Simulation summary

Crystal	Symmetry	Theory	Result
Cr12Ga2Mg3Se24	I-4m2, no. 119	DFT (r2SCAN)	mean Mg Bader volume 6.8 Å3; mean Ga Bader volume 15.5 Å3; mean Cr Bader volume 10.8 Å3; mean Se Bader volume 29.9 Å3
Ta6VW5	Immm	DFT (r2SCAN)	mean Ta Bader volume 15.3 Å3; mean V Bader volume 12.0 Å3; mean W Bader volume 19.4 Å3
Ga3Rb2	I4/mmm, no. 139	DFT (r2SCAN)	mean Rb Bader volume 29.6 Å3; mean Ga Bader volume 29.5 Å3
CuHf4Si	P4/mcc, no. 124	DFT (r2SCAN)	mean Hf Bader volume 18.1 Å3; mean Cu Bader volume 18.4 Å3; mean Si Bader volume 20.6 Å3
Sr2CrN3	Cmcm	DFT (r2SCAN)	mean Sr Bader volume 18.2 Å3; mean Cr Bader volume 8.3 Å3; mean N Bader volume 17.6 Å3
Zn3CoSc8	P6_3mc, no. 186	DFT (r2SCAN)	mean Sc Bader volume 13.7 Å3; mean Co Bader volume 31.9 Å3; mean Zn Bader volume 33.1 Å3
Ce6Mg23Sn	Fm-3m	DFT (r2SCAN)	mean Ce Bader volume 28.8 Å3; mean Mg Bader volume 24.7 Å3; mean Sn Bader volume 42.1 Å3
EuNaFr2I6	Fm-3m, no. 225	r2SCAN+rVV10	mean Fr Bader volume 49.3 Å3; mean Na Bader volume 9.2 Å3; mean Eu Bader volume 19.2 Å3; mean I Bader volume 54.8 Å3
RuFe2Mn2	C2/m, no. 12	DFT (r2SCAN)	mean Mn Bader volume 11.4 Å3; mean Fe Bader volume 12.2 Å3; mean Ru Bader volume 17.1 Å3
Bi2Pd7La	I4/mmm, no. 139	DFT (r2SCAN)	mean La Bader volume 17.8 Å3; mean Pd Bader volume 19.6 Å3; mean Bi Bader volume 22.8 Å3
ZnCeKTe3	Cmcm, no. 63	r2SCAN+rVV10	mean K Bader volume 22.7 Å3; mean Ce Bader volume 22.3 Å3; mean Zn Bader volume 16.9 Å3; mean Te Bader volume 47.8 Å3
PbLiKCl6	P312, no. 149	r2SCAN+rVV10	mean K Bader volume 21.7 Å3; mean Li Bader volume 3.6 Å3; mean Pb Bader volume 16.5 Å3; mean Cl Bader volume 34.0 Å3